DFT results

Formula & Space group & Case & experimental value & Method & Remark & Result \\
\hline
ceria (CeO2) & - & gap: HSE06 & - & the Bethe-Salpeter equation (on r²SCAN's bands) & - & BSE binding energy of the lowest singlet exciton 0.450 eV; splitting between the lowest singlet and the lowest bright exciton 77 meV; energy difference ΔE between the first non-dark singlet state and the lowest singlet state 77 meV; total oscillator strength of the lowest bright exciton 1.52 per nm³; polarization-maximized oscillator strength of the lowest bright excitonic transition 1.5 per nm³; energy of the lowest singlet exciton relative to the lowest triplet 18.5 meV \\
Na12Co4SiO4(CO3)4(PO4)3 & P1 & - & - & r²SCAN+U & - & E_f -2.1 eV per atom \\
SrPr4Sn15 & P4/mmm & - & - & DFT (r2SCAN) & 4f moments left out & magnetic moment per atom 0.0 μ_B/atom \\
Ti3P-type Ta3Si & - & (100) face & - & DFT-PBEsol & - & surface energy per unit area 3.0 J/m² \\
orthorhombic titanium zinc boride (Ti3ZnB4) & Pmmm, orthorhombic & (001) face & - & RPBE & - & ΔE_ads(CO) at the RPBE level -3.153 eV \\
2H-MoSeS & P6_3mc, hexagonal & (10-13) face & - & r²SCAN+rVV10 & may be polar & surface energy per unit area 1.2 J/m² \\
trigonal magnesium zinc telluride (MgZn4Te5) & P3m1, trigonal & In-for-Mg substitution (InMg) & - & r²SCAN+rVV10, against HSE06's band edges & - & donor ionization energy 0.64 eV; acceptor ionization energy 1.65 eV; ionisation energy of the defect's deepest level with respect to the closer band edge 0.64 eV \\
rhombohedral HgGa4As4S & R3m, rhombohedral & - & - & DFT (r2SCAN) & - & E_f -0.4 eV per atom \\
rhombohedral Hg3TiO2F6 & R-3m, rhombohedral & - & - & HSE06+D3 & - & E_f -2.0 eV per atom \\
orthorhombic GeAsSe & Pnna, orthorhombic & Ca interstitial (Ca_i) & - & the study of a defect in DD-RSH-CAM (with r²SCAN+rVV10's lattice and size correction) & - & donor level below the CBM (DD-RSH-CAM) 0.74 eV; DD-RSH-CAM acceptor transition level of the defect relative to the valence band maximum 2.33 eV; distance of the deepest charge transition level from the closer band edge, calculated with DD-RSH-CAM 0.74 eV \\
tetragonal scandium silver aluminum silicide (Sc4AgAlSi4) & P4/m, tetragonal & (201) face & - & DFT (r2SCAN) & - & E_vac − E_F 4.0 eV \\
black ZnP2 & - & - & band gap = 1.6 eV (black modification (type 2), single crystal, 2 K, from D exciton series, E perpendicular to c) & DD-r²SCANH with spin-orbit coupling & - & calculated band gap 1.5 eV \\
orthorhombic cadmium zinc sulfide (Cd2ZnS3) & Imm2, orthorhombic & - & - & r²SCAN+rVV10, without spin-orbit coupling, at 300 K & - & m*_DOS,e 0.17 mₑ; m*_DOS,h 1.17 mₑ \\
rhombohedral ZnAlAsSe & R3m, rhombohedral & - & - & r²SCAN+rVV10 & - & ionisation energy of a hydrogen-like donor 21.2 meV; effective donor Bohr radius a_D 34.5 Å; static permittivity ε_s in the screened Coulomb potential of a point charge 9.8 \\
monoclinic Cu2ZnSiTe2S2 & C2, monoclinic & - & - & derived from a search for surface states (r²SCAN) & a learned potential puts a cut that couldn't be used 0.09 J/m² lower & surface-to-bulk band gap ratio (semilocal DFT) 45 % \\
triclinic Sc2Se5O13 & P-1, triclinic & - & - & r²SCAN+rVV10 & - & bulk modulus B 42 GPa \\
Na6PdPb2 & R-3m & (01-12) surface & - & DFT (r2SCAN) & - & surface energy per unit area 0.4 J/m² \\
rhombohedral rubidium platinum telluride (RbPt2Te3) & R-3m, rhombohedral & - & - & r²SCAN+rVV10 & - & E_f -0.7 eV per atom \\
Ba6Ca7 & C2/m & - & - & DFT (r2SCAN) & - & V/N 54 Å^3/atom \\
monoclinic iron zirconium telluride (FeZr32Te31) & Cm, monoclinic & - & - & DFT (r2SCAN) & - & V/N 25 Å^3/atom \\
orthorhombic Cs2GeTe4 & Pnma, orthorhombic & - & - & hybrid DFT (HSE06) & - & calculated band gap 1.0 eV \\
C14 ScRu2 & - & - & - & DFT (r2SCAN) & - & E_f -0.4 eV per atom \\
tetragonal Cr-Pt compound CrPt2 & I4/mmm, tetragonal & (001) face & - & DFT (r2SCAN) & - & adsorption energy of the undissociated H2S molecule with the r²SCAN meta-GGA -0.51 eV \\
K16GeSi7Se8S16 & Cm & - & - & r²SCAN+rVV10 & - & density 2.52 g cm⁻³; formation energy with respect to competing phases 10 meV atom⁻¹; atomisation energy per atom 3.79 eV per atom \\